First-principles data

compound; space group; case; theory; remark; result
LaCoBC (100); P4/nmm; t_film = 9.3 Å; DFT-r2SCAN; -; net moment 0.22 μB per atom
WRh₃Al₂; P4/mmm; -; DFT-HSE06; doubtful: it includes the strain energy of another functional's geometry; energy of formation -0.95 eV per atom
Ti2Ag3; P4/nmm; -; SevenNet-0 (machine-learned potential); -; lowest optical phonon at the zone centre (negative if imaginary) 48.56 cm⁻¹
Gd₃CuO₆ (110); P1̄; t_film = 8.8 Å; DFT-r2SCAN; -; ionization potential 5.68 eV
Ta₂MoAlN₂; P2₁/m; W-on-Ta substitution (site 1 of 2), 1/8 substitution; rMS-RPBEl; doubtful: it includes the strain energy of another functional's geometry; substitution energy 2.03 eV
VWAs₈; C2; -; r2SCAN+SOC; -; density of states within about 0.4 eV of the Fermi level 0.319 states/eV per atom
MgMnGe; P4/nmm; (100) surface, 9.6 Å film; DFT (LDA); -; work function 4.24 eV
Ba2Mg2Au2SiGe3; C2; -; MS2; -; density of states within about 0.4 eV of the Fermi level 0.278 states/eV per atom
AgBi₃O₄Br₂ (110); Amm2; t_film = 3.9 Å; vdW-DF3-opt1; -; ionization potential 6.28 eV
Ta₂Nb₃Pt; Cmmm; -; DFT-r2SCAN; -; "density 13.27 g/cm³; mean distance to the nearest neighbour 2.795 Å; lattice constant a 4.628 Å; lattice constant b 13.52 Å; lattice constant c 3.344 Å; mean distance from Nb to its 8 nearest neighbours 2.830 Å"
CuHg₂BSe₄; I4̄; Al-on-B substitution, 1/5 substitution; DFT-PBEsol; -; substitution energy -1.81 eV
Rh₂S₃ (010); Pbcn; t_film = 6.0 Å; DFT-r2SCAN; -; "mean distance to the nearest neighbour 2.286 Å; distance between the film's outermost nuclei 5.269 Å; shortest distance between two atoms 2.238 Å"